Simulation summary

Crystal & Symmetry & Functional & Result \\
\hline
NaTl2PuI6 & R3 & r2SCAN+U & mean Bader basin volume (Na) 10.6 Å³; mean Bader basin volume (Tl) 35.7 Å³; mean Bader basin volume (Pu) 23.0 Å³; mean Bader basin volume (I) 54.7 Å³ \\
Rh$_{4}$Ni$_{3}$Si & #139 & DFT-r2SCAN & mean Bader basin volume (Ni) 10.1 Å³; mean Bader basin volume (Rh) 14.8 Å³; mean Bader basin volume (Si) 9.6 Å³ \\
Tl2GaF5 & Cmcm & DFT-r2SCAN & mean Bader basin volume (Tl) 29.4 Å³; mean Bader basin volume (Ga) 6.4 Å³; mean Bader basin volume (F) 14.6 Å³ \\
Pd$_{3}$HfSc$_{2}$ & #65 & DFT-r2SCAN & mean Bader basin volume (Sc) 11.2 Å³; mean Bader basin volume (Hf) 13.7 Å³; mean Bader basin volume (Pd) 24.3 Å³ \\
MgSr$_{2}$SbO$_{6}$ & #148 & DFT-r2SCAN & mean Bader basin volume (Sr) 16.2 Å³; mean Bader basin volume (Mg) 4.4 Å³; mean Bader basin volume (Sb) 8.4 Å³; mean Bader basin volume (O) 13.7 Å³ \\
CoV & #221 & DFT-r2SCAN & mean Bader basin volume (V) 10.1 Å³; mean Bader basin volume (Co) 14.0 Å³ \\
fcc Hf & - & DFT-r2SCAN & mean Bader basin volume (Hf) 22.3 Å³ \\
In$_{3}$Hf$_{4}$ & #191 & DFT-r2SCAN & mean Bader basin volume (Hf) 20.2 Å³; mean Bader basin volume (In) 23.3 Å³ \\
CaYMg2 & P4/mmm & DFT-r2SCAN & mean Bader basin volume (Ca) 17.3 Å³; mean Bader basin volume (Y) 25.9 Å³; mean Bader basin volume (Mg) 36.9 Å³ \\
Be$_{2}$CuBaF$_{8}$ & #12 & r2SCAN+U & mean Bader basin volume (Ba) 24.6 Å³; mean Bader basin volume (Cu) 8.7 Å³; mean Bader basin volume (Be) 1.3 Å³; mean Bader basin volume (F) 15.1 Å³ \\
InBa$_{2}$Te$_{4}$ & #2 & r2SCAN+rVV10 & mean Bader basin volume (Ba) 29.2 Å³; mean Bader basin volume (In) 23.2 Å³; mean Bader basin volume (Te) 46.7 Å³ \\
Zn$_{2}$SrGe$_{2}$ & #139 & DFT-r2SCAN & mean Bader basin volume (Sr) 18.9 Å³; mean Bader basin volume (Zn) 16.7 Å³; mean Bader basin volume (Ge) 24.4 Å³ \\
Sc$_{4}$Sb$_{2}$N & #139 & DFT-r2SCAN & mean Bader basin volume (Sc) 11.9 Å³; mean Bader basin volume (Sb) 39.5 Å³; mean Bader basin volume (N) 14.1 Å³ \\
Ga$_{5}$Mn$_{2}$Ti$_{4}$ & #10 & DFT-r2SCAN & mean Bader basin volume (Ti) 11.8 Å³; mean Bader basin volume (Mn) 15.7 Å³; mean Bader basin volume (Ga) 18.5 Å³ \\
Re$_{2}$Fe$_{2}$Ca$_{3}$O$_{12}$ & #1 & r2SCAN+U & mean Bader basin volume (Ca) 11.2 Å³; mean Bader basin volume (Fe) 8.7 Å³; mean Bader basin volume (Re) 8.7 Å³; mean Bader basin volume (O) 13.1 Å³ \\
IrNi$_{2}$Mg$_{8}$ & #12 & DFT-r2SCAN & mean Bader basin volume (Mg) 6.9 Å³; mean Bader basin volume (Ni) 39.9 Å³; mean Bader basin volume (Ir) 52.5 Å³ \\
ordered LaGa$_{0.5}$Al$_{3.5}$ & #99 & DFT-r2SCAN & mean Bader basin volume (La) 23.8 Å³; mean Bader basin volume (Ga) 28.5 Å³; mean Bader basin volume (Al) 19.1 Å³ \\
skutterudite Pt$_{4}$BaGe$_{12}$ & - & DFT-r2SCAN & mean Bader basin volume (Ba) 23.9 Å³; mean Bader basin volume (Pt) 22.4 Å³; mean Bader basin volume (Ge) 18.1 Å³ \\
Sc2Pd3Cu & P-3m1 & DFT-r2SCAN & mean Bader basin volume (Sc) 10.2 Å³; mean Bader basin volume (Pd) 20.9 Å³; mean Bader basin volume (Cu) 13.7 Å³ \\
Pd8GaGe2 & C2/m & DFT-r2SCAN & mean Bader basin volume (Pd) 16.2 Å³; mean Bader basin volume (Ga) 11.8 Å³; mean Bader basin volume (Ge) 12.2 Å³ \\
TlRbI$_{2}$ & #123 & r2SCAN+rVV10 & mean Bader basin volume (Rb) 27.6 Å³; mean Bader basin volume (Tl) 33.1 Å³; mean Bader basin volume (I) 47.3 Å³ \\
Rh$_{7}$Zr & #225 & DFT-r2SCAN & mean Bader basin volume (Zr) 11.3 Å³; mean Bader basin volume (Rh) 14.9 Å³ \\
CdInBr3 & Pnma & r2SCAN+rVV10 & mean Bader basin volume (Cd) 17.0 Å³; mean Bader basin volume (In) 29.3 Å³; mean Bader basin volume (Br) 33.6 Å³ \\
Ag$_{3}$PdMg$_{4}$ & #123 & DFT-r2SCAN & mean Bader basin volume (Mg) 6.1 Å³; mean Bader basin volume (Pd) 28.1 Å³; mean Bader basin volume (Ag) 29.1 Å³ \\